Computed values

## a-InGaZnO4 with OH coverage of 6.9 nm⁻², O atom (in Cl4HOSi2; bonded to H and Si; donating an H bond to O) of the adsorbed product of the step O-Si(SiCl3)Cl2* + H2O → O-Si(SiCl3)Cl(OH)* + HCl (earlier: Si2Cl6 binds at O-H and loses Cl as HCl; SiCl3 = trichlorosilyl), adsorbed at a surface density of 0.86 × 10¹⁴ per cm²
HSE06 ΔSCF on r2SCAN+rVV10 geometries results
remark: not checked against measurements; one small patch, and a learned potential made the glass; the surface is metastable, as it has a lower form; the product may have lower forms
ΔEB(O 1s) relative to O bound to 2 H in H2O(g): -3.09 eV